Computed values

## the reaction SiI* + H* → HI* + Si* on Si-terminated NiSi2(111) precovered with 15.6 Si per nm², 1.15 nm² cell
optB88-vdW//rev-vdW-DF2 results
remark: not checked against measurements; the surface itself rearranges; an adsorbed state may be short-lived
reaction energy at infinite separation of the adsorbed species: 1.35 eV

## bond-breaking step Al(C$_{2}$H$_{5}$)$_{2}$* → Al(C$_{2}$H$_{5}$)* + C$_{2}$H$_{5}$* on η2-CuAl(001) (b < c < a) terminated in Al/Cu
rev-vdW-DF2 results
remark: this method puts whole depositions too far uphill
reaction energy at infinite separation of the adsorbed species: -0.25 eV

## otherwise H-covered Si(001)-2×1, with its top layer of Ge, reaction GeH2C4H9* → GeH3* + CH2C(CH3)2(g) (β-hydride elimination; the group's β H atom goes to the Ge atom that bore the alkyl) at the two atoms of one dimer (Ge-GeH2C4H9 and Ge-H), cell area 2.36 nm²
RPBE//r2SCAN+rVV10 results
remark: not checked against measurements
E(separated products) − E(initial state): 0.74 eV
ΔE$_{r}$ to the adsorbed state, before desorption: 0.81 eV
desorption energy E$_{des}$ of the gaseous product: -0.07 eV

## reaction H2* + Cl* → HCl* + H* on Ru/Si-terminated CsCl-type RuSi(110) precovered with 8.2 Cl per nm², supercell area of 0.97 nm²
r2SCAN+rVV10//rev-vdW-DF2 results
remark: not checked against measurements; the layer rearranges into a higher form than its reference, and a lower one may exist; the surface itself rearranges; the layer rearranges into a lower form than its reference; the layer has a lower arrangement that the search missed; the search may have missed a lower arrangement of the layer
reaction energy at infinite separation of the adsorbed species: -0.04 eV

## C$_{2}$H$_{2}$* → CHC* + H* on θ-CuAl$_{2}$(101) (Al/Cu-terminated)
RPBE//rev-vdW-DF2 results
remark: not checked against measurements
reaction energy at infinite separation of the adsorbed species: 0.90 eV

## AlF$_{2}$(a) → AlF(a) + F(a) on the Pt(111) facet
optB88-vdW//rev-vdW-DF2 results
remark: this method puts whole depositions too far uphill
reaction energy at infinite separation of the adsorbed species: 1.51 eV

## reaction Si$_{3}$H$_{8}$* → SiH$_{3}$SiH$_{2}$* + SiH$_{3}$* on Co/Si-terminated CoSi(100) precovered with 0.6 iPr-dad per nm², 1.56 nm² cell, iPr-dad: 1,4-diisopropyl-1,4-diazabutadiene
r2SCAN+rVV10//rev-vdW-DF2 results
remark: not checked against measurements; an adsorbate has partly split; an adsorbed state may be short-lived; it may split as it lands; the energy of spin polarization is rev-vdW-DF2's; the slab's lower magnetic state isn't used
reaction energy at infinite separation of the adsorbed species: -0.74 eV

## CH$_{3}$CHCH$_{2}$(a) → CH$_{3}$CHCH(a) + H(a) on the Si-terminated (110) face of Mo$_{5}$Si$_{3}$
optB88-vdW//rev-vdW-DF2 results
remark: not checked against measurements
reaction energy at infinite separation of the adsorbed species: 0.11 eV

## clean m-ZrO$_{2}$($\bar{1}$11), ligand transfer O* + PCl3 → O-PCl2* + Cl*, which hands Cl to a top Zr atom (originally bonded to 6 O), 1.33 nm² supercell
r2SCAN+rVV10 results
remark: not checked against measurements; the ligand ends on another atom
reaction energy from the separated reactants to the product, at the best site found: -3.02 eV

## GeSe (amorphous), reaction Ge-Se + H2 → Ge-H + H-Se of one molecule with one Ge-Se bond, single site selected for low E$_{TS}$, d(Ge–Se) = 2.48 Å, θ(Ge–Se–Ge) = 86°, attacked Ge bonded to 2 Se + 2 Ge, leaving Se to 2 Ge
PBE0-D3(BJ) on r2SCAN+rVV10 geometries results
remark: the same calculation in r2SCAN+rVV10 missed its lab check on reaction energies; a learned potential made the glass; other bonds change too
reaction energy relative to the gas-phase molecule and the pristine glass (negative = exothermic): 0.28 eV

## the reaction CH3CH2OH* → CH2CH2OH* + H* on Mo(110) precovered with 2.7 CH2CHCH2 per nm², 1.12 nm² cell
rev-vdW-DF2 results
remark: not checked against measurements
reaction energy at infinite separation of the adsorbed species: -0.36 eV

## dissociation of adsorbed RuH$_{2}$(PF$_{3}$)$_{2}$ into adsorbed RuH(PF$_{3}$)$_{2}$ and H on the Al/Ru-terminated RuAl(110) surface
RPBE//rev-vdW-DF2 results
remark: this method puts whole depositions too far uphill; a bond is so stretched that an adsorbate may be little more than its pieces; a ligand is bound by another atom than usual
reaction energy at infinite separation of the adsorbed species: -0.05 eV

## surface reaction CH$_{2}$CCHC_ads → CH$_{2}$C_ads + CHC_ads on Ir(111) with an O precoverage of 3.9 × 10¹⁴ atoms/cm², supercell area of 1.03 nm²
RPBE//rev-vdW-DF2 results
remark: not checked against measurements
reaction energy at infinite separation of the adsorbed species: 0.48 eV

## cyclo[CH(SiI$_{2}$)CHCHCHCH]* → cyclo[CH(SiI)CHCHCHCH]* + I* on the Ni/Si-terminated NiSi(010) surface (axes b < a < c)
rev-vdW-DF2 results
remark: not checked against measurements; a bond is so stretched that an adsorbate may be little more than its pieces
reaction energy at infinite separation of the adsorbed species: -0.24 eV

## the reaction cyclo[CH2CH2CH2CH2CHCH]* → cyclo[CH2CH2CH2CHCHCH]* + H* on Si-terminated hexagonal MoSi2(10-11)
rev-vdW-DF2 results
remark: not checked against measurements
reaction energy at infinite separation of the adsorbed species: 0.53 eV

## a-SiO$_{2}$ with 4.1 OH/nm², reaction O-H* + O-Ni(C5H5)* → (O)2Ni* + CpH (later ligand exchange; following O-H* + NiCp2 → O-Ni(C5H5)* + CpH; the grafted Ni is bonded to one O and one OH of the surface), 1.45 nm² supercell
RPBE//r2SCAN+rVV10 results
remark: not checked against measurements; one patch of a glass that a learned potential made
net reaction energy to the desorbed, separated products: 0.90 eV
energy of reaction to the adsorbed products (desorption not included): 0.84 eV
E$_{des}$ of the gaseous product: 0.06 eV

## amorphous LaAlO3, reaction Al-O + H2S → Al-SH + H-O of one molecule with one Al-O bond, at one 1.76 Å bond picked as typical, with the attacked Al bonded to 4 O, and the leaving O to 2 Al and 1 La at angles of 120° and 134° to the bond
r2SCAN+rVV10 results
remark: this method missed its lab check on reaction energies; a learned potential made the glass; other bonds change too; the search is unsure in glasses with a metal; the molecule falls apart with no barrier; the attacked bond doesn't fully break
reaction energy relative to the gas-phase molecule and the pristine glass (negative = exothermic): 2.07 eV

## Ge(111), with one H on each top Ge atom, etch step (*Ge)GeF3 + H(g) → *Ge• + GeHF3(g) (H• breaking the last Ge-Ge back bond), 1.25 nm² cell
HSE06-D3(BJ)//r2SCAN+rVV10 with a CCSD(T) cluster correction results
remark: not checked against measurements
overall reaction energy, separated reactants to separated products: -0.74 eV
reaction energy before product desorption, relative to the separated reactants: -1.00 eV
desorption energy (E$_{des}$) of the gas-phase product: 0.26 eV

## reaction NiCp2* + H* → Ni(Cp)* + CpH* on Ni(111)
rev-vdW-DF2 results
remark: this method puts whole depositions too far uphill
reaction energy at infinite separation of the adsorbed species: -1.16 eV

## adsorbate-free bixbyite In$_{2}$O$_{3}$(111), etch step *InBr + HBr(g) → *InBr-Br + H (on 1 O), where Br is shared with In (HBr splitting its H-Br bond; once the site has reacted with 1 HBr), cell area 1.78 nm²
rev-vdW-DF2//r2SCAN+rVV10 results
remark: not checked against measurements; other bonds change too; the product isn't quite the equation's
energy of the product state with respect to the non-interacting reactants: -2.04 eV

## the reaction N2H4* → 2 NH2* on Ru(10-15) precovered with 5.9 C2H5 per nm², 1.35 nm² cell
optB88-vdW//rev-vdW-DF2 results
remark: not checked against measurements; the layer has a lower arrangement that the search missed; the search may have missed a lower arrangement of the layer
reaction energy at infinite separation of the adsorbed species: -2.19 eV

## otherwise H-covered diamond(111), reaction PH2* → PH* + H* (decomposition of an adsorbed fragment; the group's H moves to a surface C atom that is two bonds from its site) at two neighbouring top atoms (C-PH2 and bare C), cell area 0.88 nm²
HSE06-D3(BJ)//r2SCAN+rVV10 with a CCSD(T) cluster correction results
remark: not checked against measurements
reaction energy ΔE: -0.94 eV

## amorphous SiBCN containing 8 atomic percent hydrogen (modeled as Si$_{28}$B$_{24}$N$_{54}$C$_{8}$H$_{10}$), reaction B-N + HBr → B-Br + H-N of one molecule with one B-N bond, local environment of one bond selected as typical: 1.44 Å long, 2 N and 1 C on the attacked B, 1 H and 2 B on the outgoing N, whose other bonds lie at 104° and 114° to it
rev-vdW-DF2 on r2SCAN+rVV10 geometries results
remark: the same calculation in r2SCAN+rVV10 missed its lab check on reaction energies; the glass is a bond-switching model; this glass's gap and easiest reactions may be those of defects; the molecule splits at another bond first
reaction energy relative to the gas-phase molecule and the pristine glass (negative = exothermic): -0.71 eV

## reaction Ti(Cp)* → Ti* + (Cp)* on Si/Ti-terminated Ti5Si3(0001)
optB88-vdW//rev-vdW-DF2 results
remark: this method puts whole depositions too far uphill; the program warned about an electronic state
reaction energy at infinite separation of the adsorbed species: 0.61 eV

## the reaction Ti(CH3CH(CH3)O)3* → TiO(CH3CH(CH3)O)2* + CH3CHCH3* on N/Ti-terminated TiN(100)
optB88-vdW//rev-vdW-DF2 results
remark: this method puts whole depositions too far uphill
reaction energy at infinite separation of the adsorbed species: -0.71 eV

## reaction Al(CH3CH(CH2)CH3)2(CH3O)* → Al(CH3CH(CH2)CH3)(CH3O)* + CH3CH(CH2)CH3* on Al-terminated D023-ZrAl3(110)
RPBE//rev-vdW-DF2 results
remark: this method puts whole depositions too far uphill
reaction energy at infinite separation of the adsorbed species: -0.49 eV

## GeO$_{2}$ (amorphous), reaction Ge-O + CH3OH → Ge-OCH3 + H-O of one molecule with one Ge-O bond, at one Ge–O–Ge linkage of 111°, 1.77 Å breaking bond selected for a low-energy final state, target Ge bonded to 4 O, leaving O to 2 Ge
r2SCAN on r2SCAN+rVV10 geometries results
remark: the same calculation in r2SCAN+rVV10 missed its lab check on reaction energies; a learned potential made the glass; other bonds change too; the attacked bond doesn't fully break
reaction energy relative to the gas-phase molecule and the pristine glass (negative = exothermic): -0.56 eV

## amorphous Si2N2O with 1.7 NH2, 3.4 OH and 3.4 NH per nm², etch step (*N)(*O)2Si(OH) + H2O(g) + H2O(g) → (*N)(*O)Si(OH)2 + *OH + H2O(g) (H2O breaking the Si-O back bond, with a second H2O as the proton's relay), at the Si that starts bonded to O at 1.62, O at 1.63, O at 1.63 and N at 1.71 Å, whose 1.63 Å bond breaks, 1.18 nm² cell
RPBE//r2SCAN+rVV10 results
remark: not checked against measurements; its edge-sharing tetrahedra may be unusually reactive; one patch of a glass that a learned potential made; one site of one small amorphous model; the surface is metastable, as it has a lower form
overall reaction energy (isolated reactants to isolated products): 0.57 eV
energy of the adsorbed products relative to the separated reactants: 0.10 eV

## CHCCHCHCHCC(a) → CCCHCHCHCC(a) + H(a) on the Rh(100) facet
rev-vdW-DF2 results
remark: not checked against measurements
reaction energy at infinite separation of the adsorbed species: 0.28 eV

## dissociation of Si$_{2}$H$_{6}$* into SiH$_{3}$SiH$_{2}$* and H* on the Si-terminated (112) surface of tetragonal WSi$_{2}$ precovered with 9.6 Si/nm², supercell area of 1.24 nm²
RPBE//rev-vdW-DF2 results
remark: not checked against measurements; the surface itself rearranges
reaction energy at infinite separation of the adsorbed species: -0.90 eV

## As$_{2}$Se$_{3}$ (amorphous), reaction As-As + H2 → As-H + H-As of one molecule with one As-As bond, typical single bond, r = 2.54 Å, attacked As (2 Se, 1 As), leaving As (2 Se, 1 As, at 86° and 96° to the bond)
rev-vdW-DF2 on r2SCAN+rVV10 geometries results
remark: the same calculation in r2SCAN+rVV10 missed its lab check on reaction energies; a learned potential made the glass
reaction energy relative to the gas-phase molecule and the pristine glass (negative = exothermic): 0.41 eV

## bare Si(100) with asymmetric dimers in a p(2×2) arrangement, reaction MoO2Cl* → MoO2* + Cl* (further dissociation; following MoO2Cl2 → MoO2Cl* + Cl*; the grafted Mo is bonded to one Si of the surface), 1.18 nm² supercell
HSE06-D3(BJ)//r2SCAN+rVV10 results
remark: not checked against measurements; its electronic state is in doubt
reaction energy to the product, at the best site found: -0.22 eV